Computed values

Pt3 Se4 Te2 (C2/m), (010)-oriented surface, slab thickness = 5.8 Å by r2SCAN+rVV10 (remark: doubtful: it includes the strain energy of another functional's geometry) → surface energy 1.05 J/m²
C1 Hf1 N1 Ti1 (P4/mmm), (110)-oriented surface, slab thickness = 4.4 Å by PET-OMat-S (machine-learned potential) → surface energy 1.45 J/m²
Hg3 S2 Te1 (P3m1), (11-20)-oriented surface, slab thickness = 4.4 Å by DFT-PBEsol (remark: doubtful: it includes the strain energy of another functional's geometry) → surface energy 0.20 J/m²
ordered In₀.₂₅Ga₀.₂₅Al₀.₅N (P3m1), (11-20)-oriented surface, slab thickness = 8.1 Å by DFT-PBE → surface energy 1.50 J/m²
ordered In₀.₅Ga₀.₅As (P3m1), (11-20)-oriented surface, slab thickness = 6.2 Å by PET-OMat-S+D3(BJ) (machine-learned potential) → surface energy 0.64 J/m²
lutetium osmium silicide (LuOs₂Si₂) (I4/mmm), (100)-oriented surface, slab thickness = 6.2 Å by DFT-PBEsol → surface energy 2.66 J/m²
cubic LaOF (F-43m), (110)-oriented surface, slab thickness = 4.1 Å by SevenNet-0+D3(BJ) (machine-learned potential) → surface energy 0.74 J/m²
Hg2ZnTe3 (Imm2), (010) surface, 20.6 Å film by PBE+D3 → surface energy 0.35 J/m²
zirconium nitride (ZrN) (P6₃/mmc), (10-10)-oriented surface, slab thickness = 11.0 Å by PBE+rVV10L (remark: doubtful: it includes the strain energy of another functional's geometry) → surface energy 1.85 J/m²
intermetallic TiAl (P-3m1), (10-10)-oriented surface, slab thickness = 10.2 Å by EAM (force field) → surface energy 1.09 J/m²
strontium silicide (SrSi) (Cmcm), (100)-oriented surface, slab thickness = 9.4 Å by DFT (LDA) → surface energy 1.05 J/m²
CsCl-type PtAl, (110)-oriented surface, slab thickness = 15.3 Å by DFT-PBE → surface energy 0.97 J/m²
intermetallic NiFe (P4/nmm), (100)-oriented surface, slab thickness = 7.5 Å by MACE-MPA-0 (machine-learned potential) → surface energy 2.60 J/m²
orthorhombic SrCuO₂, (001)-oriented surface, slab thickness = 7.8 Å by DFT-PBEsol → surface energy 0.86 J/m²
ordered Mg₀.₅Zn₀.₅Se (P3m1), (11-20)-oriented surface, slab thickness = 4.1 Å by DFT-PBE (remark: doubtful: it includes the strain energy of another functional's geometry) → surface energy 0.29 J/m²
B20 NiSi (P213), (001) surface, 4.5 Å film by r2SCAN+rVV10 (remark: doubtful: it includes the strain energy of another functional's geometry) → surface energy 1.29 J/m²
ordered ZnS₀.₈Te₀.₂ (I-4m2), (100)-oriented surface, slab thickness = 7.8 Å by PET-OMat-S (machine-learned potential) → surface energy 0.31 J/m²
rutile-type RuO₂, (001)-oriented surface, slab thickness = 6.2 Å by DFT-PBEsol → surface energy 1.97 J/m²
zirconium tungsten ruthenium silicide (Zr₃WRu₂Si₃) (Amm2), (010)-oriented surface, slab thickness = 5.9 Å by PET-OMAD-S (machine-learned potential) → surface energy 2.51 J/m²
trigonal LiNbO₃, (11-20)-oriented surface, slab thickness = 7.7 Å by AM05 (remark: doubtful: it includes the strain energy of another functional's geometry) → surface energy 1.17 J/m²
Mg3P2 (Pn-3m), (111) surface, 13.9 Å film by DFT-r2SCAN → surface energy 0.48 J/m²
ordered YSc₀.₅Al₀.₅N₂ (R3m), (11-20)-oriented surface, slab thickness = 6.6 Å by DFT-PBE → surface energy 1.71 J/m²
magnesium cadmium zinc oxide (MgCdZnO₃) (P2₁/m), (100)-oriented surface, slab thickness = 16.4 Å by BLYP (remark: doubtful: it includes the strain energy of another functional's geometry) → surface energy 1.54 J/m²
indium gallium aluminum phosphide (InGaAlP₃) (Cm), (010)-oriented surface, slab thickness = 4.0 Å by PET-OMat-S (machine-learned potential) → surface energy 0.58 J/m²